Calculated properties

Ge2 Li1 Rb3 Si2 (Pnma, #62) by DFT (r2SCAN) -> density 3.04 g/cm³, energy above competing phases 9 meV/atom, cohesive energy 2.85 eV/atom
lanthanum fluoride (Pmmn, #59) by DFT (r2SCAN) -> bulk modulus 81 GPa; vs experimental value: LaF3 (tysonite, P-3c1): bulk modulus 104.9 GPa
LiMnOs3 intermetallic (C2/m, #12) by DFT (r2SCAN) -> formation energy 0.0 eV/atom
calcium gallium antimonide (CaGaSb2) (P21/c, #14) by DFT (r2SCAN) -> net magnetic moment 0.0 μB/atom
ZrTiO4 (C2/c) by AFQMC on cohesion (against r2SCAN) -> correction by AFQMC to the cohesive energy 0.01 eV per atom
magnesium vanadium selenide (MgV2Se3) (P63/mmc, #194) by r2SCAN+DMFT at 600 K -> share of one kind of magnetic ion in the states at the poorer edge of the gap by DMFT 86 %
Ir2SiO7 (P2221) by r2SCAN+rVV10 (remark: the magnetic order is undecided) -> largest atomic moment 0.16 μB, magnetisation 0.02 T, size of the spin polarisation at Fermi level 18 %, lead of parallel spins over the best other order 0.0 meV per magnetic atom
alpha-diselenium dibromide by hybrid DFT (HSE06) -> calculated band gap 2.5 eV
nickel niobium fluoride (NiNbF8) (Cmmm, #65) by r2SCAN+U+rVV10 -> calculated least direct gap 0.89 eV
potassium beryllium phosphide (KBe4P3) (P-43m, #215), (100) surface plane by DFT (r2SCAN) -> surface energy 0.5 J/m2
Au1 Sb1 Se2 (C2/c, #15) by r2SCAN+rVV10 -> formation energy -0.2 eV/atom
calcium tin oxide (CaSnO2) (P21/c, #14), no spin by DFT (r2SCAN) -> density 4.63 g/cm³, cohesive energy 5.06 eV/atom
NiAs-type manganese antimonide(21-30) surface by DFT (r2SCAN) -> surface energy 0.9 J/m2
GeMo2O6 (Pnnm) by r2SCAN+U -> calculated band gap 1.3 eV
yttrium germanide (Y3Ge) (Cmcm, #63) by DFT (r2SCAN) -> density 4.92 g/cm³, cohesive energy 4.65 eV/atom, states at Fermi level 0.52 per eV per atom
alpha-lithium ferrite by r2SCAN+U -> formation energy -1.8 eV/atom
Cu2MgGeSe4 (I-4) by r2SCAN+rVV10 -> shear modulus 25 GPa, Young's modulus 66 GPa
Ga2 Mn1 Mo1 Ru3 Ti1 (Cmme, #67) by DFT (PBEsol) -> density 9.85 g/cm³, energy above competing phases 54 meV/atom, states at Fermi level 0.55 per eV per atom
LaAl3Te6 (P-1) by r2SCAN+rVV10 -> net magnetic moment 0.0 μB/atom
tantalum tungsten oxide (Ta2WO7) (P21/c, #14) by r2SCAN+rVV10 -> formation energy -2.8 eV/atom
Si3PF (Cmc21) by r2SCAN+rVV10 -> volume 19 Å³/atom
Mn4B3N (P-6m2) by DFT (r2SCAN) -> calculated band gap 0.0 eV
lithium hexafluoroaluminate (Pna21, #33) by G₀W₀@r2SCAN -> calculated least direct gap by G0W0 with spin-orbit coupling 14.06 eV, calculated excess of the least direct gap over the band gap by G0W0 with spin-orbit coupling 0.00 eV
magnesium selenide (Pnma, #62) by DFT (r2SCAN) -> calculated band gap 3.0 eV; vs experimental value: MgSe (zinc blende, F-43m): band gap 4.05 eV (300 K)